Simulation summary

Formula  Symmetry  Functional  V/N [A^3/atom]
AgCuAl₄  Cmmm, orthorhombic  GGA-PBEsol  17